CdHg4Se2Te3 [I-4m2], (100) surface, 9.0 Å film / rMS-RPBEl / VBM depth below vacuum: 5.01 eV
(100)-oriented orthorhombic CdAs2 surface [Pna21], 10.3 Å film / r2SCAN / VBM depth below vacuum: 4.74 eV
(100)-oriented tetragonal BaAl2Te4 surface [P4/nbm], 12.7 Å film / LDA / VBM depth below vacuum: 5.65 eV
(010)-oriented monoclinic Sr2ZnNAs surface [P21/m], 6.0 Å film / N12-SX / VBM depth below vacuum: 3.70 eV
(11-20)-oriented rhombohedral In2O3 surface [R-3], 5.5 Å film / LDA / VBM depth below vacuum: 6.81 eV; vs expt.: In2O3 (Ia-3): ionisation energy 8.15 eV
(100)-oriented orthorhombic Cd4HgSSe4 surface [Imm2], 4.3 Å film / PBEsol / VBM depth below vacuum: 5.68 eV
(311)-oriented c-Si surface, 9.8 Å film, hydrogen-capped / N12 / VBM depth below vacuum: 4.78 eV
Cu2SiS3 [Cmc21], (100) surface, 5.4 Å film / mBEEF / VBM depth below vacuum: 5.46 eV
(100)-oriented orthorhombic Ba5Se4Te surface [Immm], 9.4 Å film / PBEsol / VBM depth below vacuum: 3.99 eV
(100)-oriented tetragonal Tl2HgSnTe4 surface [I-42m], 8.4 Å film / mBEEF / VBM depth below vacuum: 5.70 eV
(010)-oriented monoclinic CuAlSTe surface [Cc], 4.0 Å film / r2SCAN / VBM depth below vacuum: 5.82 eV
KCuO2, (100) film, about 9 Å thick, with Rb for the outermost K / HISS / VBM depth below vacuum: 5.38 eV
(100)-oriented tetragonal SnGeSi4 surface [I-4m2], 8.0 Å film, hydrogen-capped / HSE06 / VBM depth below vacuum: 4.78 eV
CaPb2Te3, slab cut parallel to the (010) plane, about 10 Å thick, with Ba for the outermost Ca / SCAN+rVV10 / VBM depth below vacuum: 4.19 eV
InS, point defect Ga_In in a sheet, 1 in 18 / HSE12s / VBM depth below vacuum: 6.80 eV
(100)-oriented tetragonal Al2BAs3 surface [I-4m2], 9.4 Å film / SCAN+rVV10 / VBM depth below vacuum: 4.90 eV